DFT results

reaction Ru(EtCp)2* → Ru(cyclo[C(CHCH3)CHCHCHCH])(EtCp)* + H* on Ru(0001) precovered with 10.1 H per nm², periodic surface cell of 1.59 square nanometres
functional: harmonic transition-state theory on rev-vdW-DF2
remark: this method missed its lab check on clean surfaces' barriers; the search may have missed a lower arrangement of the layer; any barrier to entering the layer is left out; may be too fast, as any rise to the separated fragments isn't counted
log10(reaction probability per collision from the gas) at 300 °C, site blocking by the layer ignored: 0.0